Simulation summary

formula; symmetry; method; magnetization M [μB/atom]
MnO6Pa2; P-3m1, trigonal; r2SCAN+U; 0.00
inverse spinel Co2O4Sn; Imma, orthorhombic; r2SCAN; 0.00
anatase hafnia; -; PBE; 0.00
Li6MoAs3; C2/m; r2SCAN; 0.00
Na5RhO4; C2/m; r2SCAN; 0.00
AlCs2H3; P63mc, hexagonal; r2SCAN; 0.00
AgHfSe3Tl; Cmcm, orthorhombic; r2SCAN; 0.00
F3TlZn; Pm-3m, cubic; PBE; 0.00
LiCuNbO4; C2/c; LDA; 0.00
(PHCl2)(PF3); P1; r2SCAN+D4; 0.00
AgLuOSe; Pmmn, orthorhombic; r2SCAN+D4; 0.00
TlHgAu(CN)3; C2/m; r2SCAN+rVV10; 0.00
NaNbO6PbTc; Cm, monoclinic; HSE06; 0.00
AlCo3Fe4; R-3m, rhombohedral; r2SCAN; 1.92
AlMnRu; Cmmm, orthorhombic; PBE; 0.03
LiRu2Si2; I4/mmm; r2SCAN; 0.00
MgS2Zn; Pna21, orthorhombic; r2SCAN; 0.00
Bi3La3PbPt3; R3c, rhombohedral; r2SCAN; 0.00
CuHg2Br5; Cm; r2SCAN+rVV10; 0.00
F2O4V3; Pmn21, orthorhombic; r2SCAN+U; 0.56
LiAl(CN2)2; C2/m; r2SCAN; 0.00
GaPtRh; Pnma, orthorhombic; r2SCAN; 0.00
Ca3Mg; P4/mmm; r2SCAN; 0.00
InNiY; P-62m, hexagonal; r2SCAN; 0.00